We ran HSE06, of the electrons alone, at long wavelengths on orthorhombic Cd2SiO4 (Pnma, No. 62) and found that its optical birefringence is 0.034 and its real part of the refractive index is 1.699. Measurements on Cd2SiO4 (Fddd) find a size of the birefringence of 0.014 (at 589 nm).
We ran HSEsol, of the electrons alone, at long wavelengths on triclinic Nb4AgKP2S20 (P1, No. 1) and found that its optical birefringence is 0.528 and its real part of the refractive index is 2.276.
When zircon-type VScO4 is calculated with r²SCAN, of the electrons alone, at long wavelengths, the optical birefringence is 0.188 and the real part of the refractive index is 2.160.
We ran r²SCAN0, of the electrons alone, at long wavelengths on monoclinic Sn3Ba2O8 (C2/m, No. 12) and found that its optical birefringence is 0.070 and its real part of the refractive index is 1.801.
When tetragonal Ta2Mn3O8 (I41/a, No. 88) is calculated with HSE06, on the structure from r²SCAN+U, of the electrons alone, at long wavelengths, the optical birefringence is 0.021 and the real part of the refractive index is 2.106.
We ran r²SCAN, of the electrons alone, at long wavelengths on orthorhombic perovskite ScYO3 and found that its optical birefringence is 0.053 and its real part of the refractive index is 2.085.
When orthorhombic ZnMgS2 (Pna21, No. 33) is calculated with r²SCAN, of the electrons alone, at long wavelengths, the optical birefringence is 0.023 and the real part of the refractive index is 2.119.
When CsBa2Ta3O10 (P4/mmm) is calculated with r²SCANh, of the electrons alone, at long wavelengths, the optical birefringence is 0.083 and the real part of the refractive index is 1.973.
When Ruddlesden–Popper Ti3Sr4O10 is calculated with r²SCAN, of the electrons alone, at long wavelengths, the optical birefringence is 0.038 and the real part of the refractive index is 2.256.
When HgIn2Se4 (I-4) is calculated with r²SCAN, of the electrons alone, at long wavelengths, the optical birefringence is 0.036 and the real part of the refractive index is 2.775.
When yavapaiite-type BaGeP2O8 is calculated with r²SCAN0, of the electrons alone, at long wavelengths, the optical birefringence is 0.028 and the real part of the refractive index is 1.628.
When Cs2SiB4O9 (C2) is calculated with r²SCAN, of the electrons alone, at long wavelengths, the optical birefringence is 0.022 and the real part of the refractive index is 1.574.
When tetragonal Ta2AlO6 (P42/mnm, No. 136) is calculated with HSE06, on the structure from r²SCAN, of the electrons alone, at long wavelengths, the optical birefringence is 0.820 and the real part of the refractive index is 2.429.
We ran HSEsol, of the electrons alone, at long wavelengths on Cd4TeS3 (Pmn21) and found that its optical birefringence is 0.032 and its real part of the refractive index is 2.398.
We ran r²SCAN0, of the electrons alone, at long wavelengths on orthorhombic Ca2GeO4 (Cmcm, No. 63) and found that its optical birefringence is 0.035 and its real part of the refractive index is 1.701.
When MgMnTi2O6 (R3) is calculated with HSE06, on the structure from r²SCAN+U, of the electrons alone, at long wavelengths, the optical birefringence is 0.206 and the real part of the refractive index is 2.150.
We ran HSE06, on the structure from r²SCAN+U, of the electrons alone, at long wavelengths on monoclinic VY2O5 (C2/c, No. 15) and found that its optical birefringence is 0.077 and its real part of the refractive index is 1.947.
When monoclinic Nb2Ca4O9 (P21/c, No. 14) is calculated with HSE06, of the electrons alone, at long wavelengths, the optical birefringence is 0.054 and the real part of the refractive index is 1.983.
We ran r²SCAN, of the electrons alone, at long wavelengths on trigonal ZnMgO2 (P3m1, No. 156) and found that its optical birefringence is 0.009 and its real part of the refractive index is 1.854.
We ran HSE06, on the structure from r²SCAN+U, of the electrons alone, at long wavelengths on orthorhombic MoYO3 (Pnma, No. 62) and found that its optical birefringence is 0.118 and its real part of the refractive index is 2.291.
When Li2PdF6 (P42/mnm) is calculated with r²SCAN0, of the electrons alone, at long wavelengths, the optical birefringence is 0.053 and the real part of the refractive index is 1.595.
We ran r²SCANh, of the electrons alone, at long wavelengths on rhombohedral BiTlO3 (R3c, No. 161) and found that its optical birefringence is 0.144 and its real part of the refractive index is 2.412.
We ran r²SCANh, of the electrons alone, at long wavelengths on hexagonal Nb2Ba4O9 (P63/m, No. 176) and found that its optical birefringence is 0.106 and its real part of the refractive index is 1.900.
When Rb2PbO3 (Cmc21) is calculated with r²SCANh, of the electrons alone, at long wavelengths, the optical birefringence is 0.204 and the real part of the refractive index is 1.816.